compound	symmetry	functional	remark	heat of formation [eV/atom]
Ta7Ni	#139	HSE06	doubtful: it includes the strain energy of another functional's geometry	0.02